DFT results

When tetragonal Mn2Ni9W [P4/mmm, No. 123] is calculated with DFT (r2SCAN), the ΔH_f is -0.14 eV per atom.